First-principles data

Mo(110) with no preadsorbed species, gain peak (mostly the C-C stretch of C bonded to three C and Ru) in the infrared difference spectrum (after less before, reacting groups only, field normal to the surface, 20 cm-1 line width) of the step Ru(dmbd)(CO)3 → Ru(dmbd)(CO)2* + CO* (dmbd = 2,3-dimethylbutadiene), computational cell 1.1 nm² in area; r²SCAN+rVV10 (remark: such values missed their lab check in r2SCAN+rVV10; the product may have lower forms); ω$_{harm}$ 1420 cm⁻¹
Ru(0001), with a full layer of H in fcc hollows, Hf atom (in C16H41HfN4, which has no bond to the surface; bonded to 4 N) of reacted Hf(NEt2)4 (turned into C16H41HfN4 (with H from the slab, with no bond to the surface)), coverage 0.63 per nm²; RPBE ΔSCF on r²SCAN+rVV10 geometries (remark: not checked against measurements; other products may be lower; a charge-transfer final state, so the main line may lie higher; less sure for a transition metal in a compound); core-level Hf 4f7/2 binding-energy shift (relative to Hf bonded to 4 N in gaseous Hf(NEt2)4, after adding the adsorbate-free surface's work function) 0.91 eV
reaction Si2Cl6* → 2 SiCl3* on Si-terminated CoSi2(111) precovered with 1.3 iPr-amd per nm², 1.49 nm² cell, iPr-amd: N,N'-diisopropylacetamidinate; harmonic transition-state theory on optB88-vdW//rev-vdW-DF2 (remark: the same calculation in rev-vdW-DF2 missed its lab check on clean surfaces' barriers; only an estimate, as no saddle converged; may be too fast, as any rise to the separated fragments isn't counted); base-10 logarithm of the forward reaction rate constant in s⁻¹ at 200 °C -7.2; base-10 logarithm of the forward reaction rate constant in s⁻¹ at 300 °C -3.6; base-10 logarithm of the forward reaction rate constant in s⁻¹ at 400 °C -1.1; log10 of the reactive sticking probability at 300 °C, assuming no blocking by the layer -14.5
bare α-Al2O3(1-102), ordered monolayer of the amine C4H11N (R-NH2 → RNH2*, R = butyl), 4.11 molecules per nm², 1 per cell; r²SCAN+rVV10 on rev-vdW-DF2 geometries (remark: not checked against measurements); reaction energy per molecule relative to the uncoated surface and gas-phase molecules (negative = favorable) -2.10 eV
Zr–N bond cleavage in ZrF$_3$-NH$_2$ (a cluster model of an oxidized zirconium nitride surface) by OH⁻ in aqueous solution, 3 more waters included explicitly, 1 mol dm⁻³ etchant, proceeds by hydrolysis; PBE0-D3(BJ)/SMD//B3LYP-D4 (remark: this method missed its lab check; includes the metal's uptake of water; the metal may hold too few waters); Gibbs free energy of the reactant complex relative to the separated reactants at 25 °C -170.4 kJ/mol; ΔG$_{TS}$ relative to the free reactants for Zr–N bond scission at 25 °C -126.3 kJ/mol; ΔG of the product complex vs. separated reactants (25 °C) -161.3 kJ/mol
Re adatom on free-standing 1L 1H-MoTe$_2$ with one V_Mo point defect, at the top of the penetration barrier; r²SCAN+rVV10; E$_{def}$ of the sheet 3.57 eV
amorphous In-Ga-O with In:Ga = 1:1, Ga atom (bonded to 4 O; 2.51 Å from the defect) at an O vacancy (charge +2; the missing O was bonded to 3 In and 1 Ga; nearest metals In at 2.4 Å, In at 2.4 Å, Ga at 2.5 Å, In at 2.6 Å and Ga at 3.1 Å); DFT (r2SCAN) (remark: such values missed their lab check; a learned potential made the glass; includes a lasting rearrangement of the glass); C_Q(⁷¹Ga) -13.4 MHz; electric-field-gradient (EFG) asymmetry η 0.65
transition state of the gas-phase protolysis RuCp2 + CH3SH → Ru(CH3S)Cp + CpH, singlet reaction channel; ωB97X-D3(BJ); distance between the Ru and C atoms of the bond being broken 2.13 angstrom; breaking-bond Ru-C MBO 1.40; distance between the H and S atoms of the bond being broken 1.63 angstrom; breaking-bond H-S MBO 0.46; Ru-S distance (forming bond) 2.34 angstrom; MBO of the forming Ru–S bond 0.75
Pt (space group Fm-3m, no. 225), [010]-oriented step edge on the (100) face, no reconstruction, monolayer-high, from the (701) vicinal surface with 13.7 Å wide terraces; RPBE on rescaled PBEsol geometries (remark: rough, as it depends on the slab's thickness; such dipoles came out smaller than the few measured ones); step dipole moment per repeat unit (positive when it reduces the work function) 0.166 D
TaSi$_2$ (space group P6$_2$22, no. 180), free-standing [0001] nanowire (d = 0.65 nm), 15 atoms/cell, cell formula Ta$_5$Si$_{10}$; PBEsol on rescaled r²SCAN geometries (remark: partly reconstructed from the ideal cut); density of states at the Fermi level 0.246 states/(eV atom)
glassy In$_2$O$_3$, O atom (bonded to 3 In; 3.13 Å from the defect) at interstitial H (charge -1; as H on metal; nearest metals In at 1.9 Å, In at 2.0 Å, In at 2.8 Å, In at 3.3 Å and In at 3.6 Å); DFT (r2SCAN) (remark: such values missed their lab check; a learned potential made the glass; usually not the lowest form at this charge); ¹⁷O NMR quadrupolar coupling parameter C_Q 5.00 MHz; electric-field-gradient (EFG) asymmetry η 0.33
the aqueous cleavage of the Cd-Te bond of Cd(OH)(H2O)2-TeH (a cluster model of CdTe) by HF, 3 further explicit waters, etchant at 1 mol/L, a path on which the metal first binds the new group; LC-ωPBE-D3(BJ)/SMD//B3LYP-D4 (remark: this method missed its lab check; the change with temperature is unreliable; the metal has fewer neighbors than in many solids, so may react far more easily than its film; the metal may hold too few waters; ωB97M-V's barriers on metals are below measured ones); common logarithm of the transition-state theory (TST) rate per bond per second in 1 molar etchant at 80 °C 2.9